DFT results

DFT-PBEsol gives a neutral indium-on-antimony antisite (next to 3 Al and 1 In) in In₂AlSb₂As [P3m1] (calculated in a cell of 24 atoms) a mean radial displacement of the defect's first coordination shell (positive outward) of 0.005 Å and a maximum host-atom displacement Δr_max of 0.096 Å.

DFT-r2SCAN gives the (101̄0) face of AuZnGa [P6̄2m] (12.5-Å-thick slab) a work function of 4.67 eV.

PW91 predicts that Si₃GeSn₂ [I4̄m2] (remark: doubtful: it includes the strain energy of another functional's geometry) has a formation energy from the elements of 0.15 eV atom⁻¹.

PBE+D3(BJ) predicts that substitutional phosphorus on the selenium site (site 1 of 3) in InGa₃Se₃S [P3m1] (on 1 of 12 sublattice sites) (remark: doubtful: the moment doesn't fit the electron count, so bands are partly filled on this k-mesh) has a total spin magnetic moment of the cell of 0.556 μB and a highest spin magnetic moment among all atomic sites of 0.064 μB.

DFT-PBEsol gives the (001) face of Ta₂NbGe₄Si₂ [C222] (6.7-Å-thick slab) a mean nearest-neighbor separation of 2.633 Å, a distance between the top and bottom atomic planes of the slab of 4.661 Å and a minimum distance between any two atoms of 2.539 Å.

DFT-r2SCAN gives a 2D sheet of CdSn₃O₄ [Amm2] (1 monolayer) (remark: doubtful) a CBM depth below vacuum of 3.65 eV.

SevenNet-0 (machine-learned potential) predicts that a neutral arsenic-on-iron antisite in KFe₂As₂ [I4/mmm] (supercell size: 25 atoms, reference: pure elements) has an energy of formation of 0.67 eV.

PBE+D3(BJ) predicts that a neutral S vacancy in ZrTiS2Se2 [P-3m1] (24-atom cell, from the pure elements) has an energy of formation of 3.84 eV.

PBE+rVV10L gives substitutional nitrogen on the oxygen site in NaReO₄ [I4₁/a] (12.5% N substitution) a total spin magnetic moment of the cell of 1 μB and a highest spin magnetic moment among all atomic sites of 0.468 μB.

DFT-PBEsol gives Ru₂CoPtAl₄ [P4/mmm] a c33 of 360.2 GPa, a c44 of 117.3 GPa, a polycrystalline Poisson's ratio ν (Hill average) of 0.275, a longitudinal wave speed c_L in a polycrystal of 6.277 km s⁻¹, a v_t (polycrystal) of 3.495 km s⁻¹ and a Θ_D (elastic) of 493.2 K.

DFT-r2SCAN gives cubic ZrN a bulk modulus B of 264 GPa. As measured, ZrN (Fm-3m) has a bulk modulus of 249 GPa (cubic rocksalt).

DFT-PBE predicts that the (110) face of FeCu [P4/mmm] (7.0-Å-thick slab) has a total magnetic moment per atom of 1.41 μB/atom.

DFT-r2SCAN gives the (001) face of wolframite InTaO₄ [P2/c] (10.3-Å-thick slab) a CBM depth below vacuum of 3.74 eV.

PBE+D3(BJ) predicts that a 2D sheet of Bi₂InSbTe₆ [Cm] (2-layer-thick film) (remark: doubtful) has an ionization potential (IP) of 5.14 eV.

PBEsol+D3(BJ) predicts that In2PSb [P-4m2] (remark: doubtful) has a G_VRH of 23.21 GPa, an isotropic Young's modulus in the Voigt–Reuss–Hill (VRH) scheme of 61.45 GPa, a c11 of 92.11 GPa, a c12 of 35.86 GPa, a c13 of 46.67 GPa and a c33 of 80.99 GPa.

DFT-PBE gives the (101̄0) face of InN (9.2-Å-thick slab) (remark: doubtful: it includes the strain energy of another functional's geometry) a surface energy γ of 1.23 J m-2.

DFT-r2SCAN gives a (001)-oriented film of MgCuAl₂ (around 14 Å in thickness) a work function of 4.33 eV.

vdW-DF-cx gives a neutral cobalt-on-silicon antisite (next to 4 Co) in Co₂NiSi₆ [P3̄m1] (supercell size: 36 atoms, reference: pure elements) (remark: doubtful: it includes the strain energy of another functional's geometry) an energy of formation of 1.28 eV.

HSE06@PBE gives GaAlS₃ [C2/m] a computed direct gap E_g,dir of 1.844 eV.

PBE+D4 predicts that the (001) face of KF [Fm3̄m] (21.3-Å-thick slab) has a CBM depth below vacuum of 0.64 eV.

LDA (VWN) predicts that Hf₂TiCN₂ [P3̄m1] has a density of states N(E) averaged over approximately E_F ± 0.4 eV of 0.340 states/eV per atom.

DFT-PBEsol predicts that ordered AgMg₀.₅Zn₁.₅ [Cmcm] has a mean atomic volume of 15.7 Å³/atom.

DFT-PBE predicts that GaAlO₃ [R32] has a mean atomic volume of 9.4 Å³/atom.

DFT-PBEsol predicts that a neutral zinc vacancy defect in ordered Mg₀.₅Zn₀.₅O [R3m] (supercell size: 28 atoms, reference: pure elements) has an energy of formation of 5.94 eV.

SevenNet-l3i5 (machine-learned potential) gives B₂SbAs [P4̄m2] an enthalpy of mixing ΔH_mix from the F4̄3m end members BAs and BSb of 34.84 meV atom⁻¹.

PBE+D3(BJ) predicts that Pt2SeSTe2 [P3m1] has a mean atomic volume of 21.0 Å³/atom.

DFT-r2SCAN predicts that a neutral Si-on-Ge antisite in GeSiO4 [C2221] (24-atom cell, from the pure elements) (remark: doubtful: it includes the strain energy of another functional's geometry) has an energy of formation of -4.00 eV.

PBE+D3(BJ) gives the (100) face of ordered Sn₀.₅Ge₀.₅O₂ [P4̄2₁m] (7.0-Å-thick slab) a CBM depth below vacuum of 6.32 eV.

PBE0@PBE gives a 2D sheet of ordered PbTe₀.₇₅Se₀.₂₅ a computed energy gap of 1.98 eV.

DFT-PBEsol predicts that the (110) face of V₂MnFe [P4/mmm] (8.0-Å-thick slab) has a total magnetic moment per atom of 0.07 μB/atom.

DFT (LDA) gives neutral interstitial antimony in InGaAlSb₃ [Cm] (supercell size: 36 atoms, reference: pure elements) (remark: doubtful: it includes the strain energy of another functional's geometry) an energy of formation of 2.65 eV.

RPBE gives a neutral H vacancy (site 2 of 2) in a sheet of CaH4CdO4 (20-atom cell) (remark: doubtful) a CBM depth below vacuum of 3.91 eV.